Calculations on La2O2Te (I4/mmm) with r²SCAN with the gap of HSE06, with independent particles yield a largest principal value of the long-wavelength refractive index n∞ of 2.49 and a Wemple–DiDomenico oscillator energy of 5.7 eV.
With r²SCAN with the gap of HSE06, with independent particles, we obtain for MgAg2GeTe4 (I-42m, no. 121) a largest principal value of the long-wavelength refractive index n∞ of 3.15 and a Wemple–DiDomenico oscillator energy of 2.6 eV.
Calculations on Ruddlesden–Popper Ti2Sr3O7 with r²SCAN with the gap of HSE06, with independent particles yield a largest principal value of the long-wavelength refractive index n∞ of 2.13 and a Wemple–DiDomenico oscillator energy of 7.8 eV.
Calculations on Bi4GeTe7 (P-3m1, no. 164) with r²SCAN+rVV10 with the gap of HSE06, with independent particles yield a largest principal value of the long-wavelength refractive index n∞ of 5.34 and a Wemple–DiDomenico oscillator energy of 2.1 eV.
With r²SCAN, with independent particles, we obtain for Ti3GeO8 (C222) (gap: own) a largest principal value of the long-wavelength refractive index n∞ of 2.35 and a Wemple–DiDomenico oscillator energy of 6.0 eV.
With r²SCAN with the gap of HSE06, with independent particles, we obtain for wolframite-type magnesium tungstate (P2/c, no. 13) a largest principal value of the long-wavelength refractive index n∞ of 2.14 and a Wemple–DiDomenico oscillator energy of 8.5 eV.
With r²SCAN, with independent particles, we obtain for BiLuSrBaO6 (Pc, no. 7) (gap: own) a largest principal value of the long-wavelength refractive index n∞ of 2.16 and a Wemple–DiDomenico oscillator energy of 6.0 eV.
With r²SCAN with the gap of HSE06, with independent particles, we obtain for Nb2CaO4 (Pbcm, no. 57) a largest principal value of the long-wavelength refractive index n∞ of 2.96 and a Wemple–DiDomenico oscillator energy of 4.5 eV.